Simulation summary

## reaction RhCp(CO)2* → RhCp(CO)* + CO* on Rh(111) precovered with 10.2 O per nm², surface cell area 1.57 nm²
RPBE//rev-vdW-DF2 results
energy of the transition state relative to the gas-phase reactant: 0.39 eV
energy of the transition state less that on the clean surface, both relative to the gas: 1.78 eV

## the reaction Cu(iPr-amd)* → Cu(CH3CH(CH2)NC(CH3)NCH(CH3)CH3)* + H* on Al-terminated θ-CuAl2(001) precovered with 21.9 Cu per nm², 1.83 nm² cell, iPr-amd: N,N'-diisopropylacetamidinate
r2SCAN+rVV10//rev-vdW-DF2 results
remark: the same calculation in rev-vdW-DF2 missed its lab check on clean surfaces' barriers; the surface itself rearranges; counts from the reactant's rearranged layer; the top may be too high, as its layer is in a higher form than the reactant's; the layer is metastable
energy of the transition state relative to the gas-phase reactant: -4.14 eV

## reaction Ru(CH2CHCHCH2)(PhEt)* → Ru(CH2CHCHCH2)* + PhEt* on Ru(0001) precovered with 1.3 PhEt per nm², 1.59 nm² cell, PhEt: ethylbenzene
RPBE//rev-vdW-DF2 results
remark: an earlier saddle may be higher
energy of the transition state relative to the gas-phase reactant: 0.77 eV

## MoO2Cl2* → MoOCl2* + O* on Mo(110) precovered with 10.7 Si/nm², surface cell area 1.12 nm²
RPBE//rev-vdW-DF2 results
remark: the barrier may be too high, as the path starts above the reactants' lowest state; the saddle has no imaginary mode on a rigid slab; the surface itself rearranges
energy of the transition state relative to the gas-phase reactant: -0.28 eV
energy of the transition state less that on the clean surface, both relative to the gas: 2.53 eV

## reaction Ni(acac)2* → Ni(acac)* + acac* on Al/Ni-terminated NiAl(110) precovered with 12.2 Al per nm², 1.64 nm² cell, acac: acetylacetonate
rev-vdW-DF2 results
remark: this method missed its lab check on clean surfaces' barriers; the barrier may be far too high, as the path may not begin at the reactant's lowest pose; the saddle has no imaginary mode on a rigid slab; the saddle is mainly another motion than the bond's breaking
energy of the transition state relative to the gas-phase reactant: -2.80 eV

## dissociation of adsorbed SiCl2F2 into SiClF2* and Cl* on Si-terminated C54 TiSi2(111)
RPBE//rev-vdW-DF2 results
energy of the transition state relative to the gas-phase reactant: 1.04 eV

## reaction Ir(EtCp)(cod)* → Ir(cyclo[C(CHCH3)CHCHCHCH])(cod)* + H* on Si-terminated IrSi(011) (axes b < a < c), cod: 1,5-cyclooctadiene
RPBE//rev-vdW-DF2 results
remark: the barrier may be too low, as DFT didn't follow the whole path; the barrier may be far too high, as the path may not begin at the reactant's lowest pose
energy of the transition state relative to the gas-phase reactant: 1.02 eV

## reaction Mo(N(CH3)2)4* → Mo(N(CH3)2)3* + N(CH3)2* on Si-terminated tetragonal MoSi2(112) precovered with 6.1 Cl per nm², surface cell area 1.65 nm²
r2SCAN+rVV10//rev-vdW-DF2 results
remark: the same calculation in rev-vdW-DF2 missed its lab check on clean surfaces' barriers; the surface itself rearranges; the layer rearranges into a higher form than its reference, and a lower one may exist; the search may have missed a lower arrangement of the layer; may include a further rebuilding of the surface; any barrier to entering the layer is left out
energy of the transition state relative to the gas-phase reactant: -0.25 eV

## the reaction Ir(CH2CHCH2)(CO)3* → Ir(CO)3* + CH2CHCH2* on Ir(111)
r2SCAN+rVV10//rev-vdW-DF2 results
remark: the same calculation in rev-vdW-DF2 missed its lab check; it probably has a faster way to split
energy of the transition state relative to the gas-phase reactant: -4.01 eV

## the reaction SiCl3I* → SiCl2I* + Cl* on Si-terminated Mo3Si(110)
r2SCAN+rVV10//rev-vdW-DF2 results
remark: the same calculation in rev-vdW-DF2 missed its lab check; DFT didn't follow the whole path
energy of the transition state relative to the gas-phase reactant: -0.55 eV

## AlF2I(ads) → AlFI(ads) + F(ads) on CoAl(110) with mixed Al/Co termination
optB88-vdW//rev-vdW-DF2 results
remark: the same calculation in rev-vdW-DF2 missed its lab check
energy of the transition state relative to the gas-phase reactant: -1.34 eV

## reaction CoCp(CO)2* → Co(cyclo[CCHCHCHCH])(CO)2* + H* on Si-terminated CoSi2(111) precovered with 16.1 Si per nm², surface cell area 1.49 nm²
RPBE//rev-vdW-DF2 results
remark: the barrier may be too high, as the path starts above the reactants' lowest state; the barrier may be too low, as DFT didn't follow the whole path
energy of the transition state relative to the gas-phase reactant: 1.33 eV

## AlF2I(ads) → AlFI(ads) + F(ads) on RhAl(110) with mixed Al/Rh termination
optB88-vdW//rev-vdW-DF2 results
remark: the same calculation in rev-vdW-DF2 missed its lab check
energy of the transition state relative to the gas-phase reactant: -1.52 eV

## Ti(N(CH3)2)4 → Ti(N(CH3)2)3 + N(CH3)2 (all species adsorbed, Al3Ti(110), Al termination)
RPBE//rev-vdW-DF2 results
remark: the barrier may be too low, as DFT didn't follow the whole path
energy of the transition state relative to the gas-phase reactant: 1.11 eV